DFT results

Task: estimate the GW (G₀W₀@r2SCAN) result for Sb₂OSSe (No. 12).
Answer: calculated band gap 1.63 eV

Task: estimate the r2SCAN result for the (110) surface of Hf4PdCu (P4/mmm) (9.0 Å film).
Answer: calculated band gap 0.00 eV

Task: estimate the HSE06 result for the Tl₂PdClBr₃ (0 1 0) surface (No. 38) (15.2 Å thick).
Answer: calculated band gap 2.24 eV

Task: estimate the HSE06 result for Al8AsP3Sb4 (C2).
Answer: calculated band gap 1.80 eV

Q: What does LDA give for a 2D sheet of SnReS₄ (No. 51) (1L)?
A: The calculated band gap is 0.00 eV.

Q: What does PBEsol+SOC give for the (10-10) surface of CrIr5 (P-62m) (4.1 Å film)?
A: The calculated band gap is 0.00 eV.

Task: estimate the HSEsol result for the (11-20) surface of Hf6ZrTi2 (P6/mmm) (9.7 Å film).
Answer: calculated band gap 0.00 eV

Q: What does HISS give for the YSeO₃F (0 1 0) surface (No. 11) (14.0 Å thick)?
A: The calculated band gap is 6.18 eV.

Task: estimate the LDA result for PdNb₂S₄Se₂ (No. 12).
Answer: calculated band gap 0.00 eV

Q: What does LDA give for the Ca₂Rh₆B (1 1 1) surface (No. 225) (18.7 Å thick)?
A: The calculated band gap is 0.00 eV.

Q: What does HSE06 give for the (001) surface of RuBiO4 (P21/c) (11.0 Å film)?
A: The calculated band gap is 0.00 eV.

Task: estimate the PBEsol result for the (0 1 0) facet of ZnSiO₃ (zinc metasilicate) (No. 30) (3.6 Å thick).
Answer: calculated band gap 2.29 eV